Computed values

When the Li(Zn)-Hᵢ associate in zinc-blende ZnSe (space group F-43m) is calculated with DFT (r2SCAN), the (0/2−) charge transition level above the VBM is 1.82 eV.